First-principles data

* amorphous InGaZnO₄, O atom (neighbours Zn at 1.93 Å (which has 4 O), Zn at 2.04 Å (4 O), Zn at 2.09 Å (5 O), In at 2.13 Å (5 O); 2.58 Å from the defect) at an O vacancy holding one H (charge +1; as H on metal; the missing O was bonded to 2 In, 1 Ga and 1 Zn; nearest metals Ga at 2.0 Å, In at 2.3 Å, Zn at 2.3 Å, In at 2.4 Å and Zn at 3.3 Å): HSE06 on r2SCAN geometries (remark: such values missed their lab check; a learned potential made the glass; the sign means little, as η is near 1) C_Q (e²qQ/h) of ¹⁷O 1.82 MHz, η (EFG) 0.91